DFT results

Within ωB97X-D3(BJ), vapor-phase SiCl2 insertion into a bond of CrO2Cl2 producing CrO2(SiCl3)Cl is found to have a d(Cr-Cl) for the reacting bond of reactant 1 of 2.11 angstrom, a Mayer bond order in reactant 1 of the Cr–Cl bond involved in the reaction of 1.05 and an atomic charge of Cr in the first reactant from Hirshfeld population analysis of 0.70 e.